We ran PBEsol on lanthanum- and hydrogen-doped tetragonal HfO2 (space group P42/nmc) with La on 3.12% of the cation sites and H on 1.56% of the anion sites (cell and ions relaxed to zero stress, single Hf31LaO63H SQS cell) (remark: not checked against measurements; the tetragonal cell is distorted, and is tetragonal only on average; the cell is held, and may deform if free) and found that its average ion-clamped dielectric constant ε_∞ is 5.17. When tetragonal (P42/nmc) Hf0.5Zr0.5O2 with Al on 12.5% of the cation sites and Mo on 6.25% of the cation sites (stress-free, one quasi-random Hf13Zr13Al4Mo2O64 cell) is calculated with LDA (remark: not checked against measurements; the tetragonal cell is distorted, and is tetragonal only on average), the average ion-clamped dielectric constant ε_∞ is 5.34. We ran LDA on Pca2₁ Hf0.5Zr0.5O2 with Sc on 6.25% and P on 6.25% of the cation sites (cell and ions relaxed to zero stress, single Hf14Zr14Sc2P2O64 SQS cell) (remark: not checked against measurements) and found that its average ion-clamped dielectric constant ε_∞ is 5.20.